Task: estimate the r2SCAN meta-GGA result for a V_Ag⁰ center (site 4 of 4) in Ag1 Al1 (space group I4mm, #107) (24-atom cell).
Answer: average outward breathing displacement of the defect's nearest neighbours -0.035 Å and max. displacement of host atoms 0.158 Å

Task: estimate the GGA-PBEsol result for a (110) thin film of Hf3 Pt2 Sc1 (about 8 Å thick (on the ordered crystal's own axes)).
Answer: unit-cell parameter a 6.491 Å, unit-cell edge length b 9.250 Å, avg. NN distance r_NN 2.641 Å and vertical height h between the lowest and highest atoms 6.991 Å

Q: What does r²SCAN+D3(BJ) give for a free-standing 2D crystal of ordered SnSe₁.₅Te₀.₅ (space group Pm, #6) (2 layers)?
A: The cleavage energy E_cl is 0.31 J m⁻².

Q: What does GGA-PBEsol give for Co1 Fe5 (space group P-3m1, #164)?
A: The average volume per atom is 11.0 Å3/atom.

Task: estimate the HISS result for a (110) thin film of In2 Pd8 Zn1 (about 12 Å thick (on the ordered crystal's own axes)).
Answer: N(E) within ~0.2 eV of E_F 0.257 states/eV per atom

Q: What does r2SCAN meta-GGA give for an Ag5 Au6 Ge1(010) slab (space group C2/m, #12) (13.0 Å film)?
A: The γ_surf is 1.01 J m⁻².

Q: What does r²SCAN+D3(BJ)-ATM give for a F_O center in Ba2 Ir1 O6 Zn1 (space group Fm-3m, #225) (1 in 18) (remark: not the ground state; doubtful: it includes the strain energy of another functional's geometry)?
A: The ΔE_sub is -1.69 eV.

Task: estimate the r2SCAN meta-GGA result for Al5 Fe1 (space group I4/mcm, #140).
Answer: N(E) within ~0.4 eV of E_F 0.572 states/eV per atom